Zn vacancy in orthorhombic ZnSb in Pbca (in the growth that favours it most) was studied in r2SCAN with HSE06 band edges (remark: further charges may be stable), where its formation energy with Fermi level in mid gap equals 0.29 eV. Within r2SCAN meta-GGA, a (001)-oriented surface of La5Si3N9 in Cmce, No. 64 (terminated by a half layer of La2N4, with Si beneath) is found to have a surface energy of 1.62 J/m². Te_Bi in Bi2TeS2 in R3m, No. 160 (3a site, fractional coordinates 0, 0, 0, growth limit where the defect forms most readily) was studied in r2SCAN+rVV10 with HSE06 band edges, where its formation energy with Fermi level in mid gap equals 0.28 eV. Sb in Cmce was studied in r2SCAN+rVV10, where its formation energy equals 0.04 eV per atom. Measurements on Sb (amorphous, IV explosive) find a formation enthalpy of 2.54 kcal/mol, or 0.11 eV/atom (298 K). Within HSE06 hybrid DFT, La on Hf's site next to W on Hf's site in monoclinic HfO2 in P21/c (remark: some electrons of La_Hf–W_Hf(-4) may be the host's own; shallow levels aren't counted) is found to have a lowest stable charge of -4 e. A (010)-oriented surface of C8H10Cl2MnN4O2 in C2/c, No. 15 (terminated by 2 Cl, with 4 H (out of C2H4N2), 2 H, 2 O (out of MnC2H2O2), MnC2H2 (out of MnC2H2O2), C2N2 (out of C2H4N2) and 2 C beneath, from the bulk band edges) was studied in r2SCAN+rVV10, where its ionization energy equals 5.88 eV. Within r2SCAN meta-GGA, a (010)-oriented surface of Hf3CN2 in Immm, No. 71 (Hf3CN2-terminated, with Hf3CN2 beneath) is found to have a surface energy of 1.79 J/m². Within r2SCAN meta-GGA, a dilute Nb solute in L10 CoPt in P4/mmm (remark: it replaces Co; with a chemical potential of -0.1 eV for the replaced atom) is found to have a heat of solution from its element of -1.68 eV.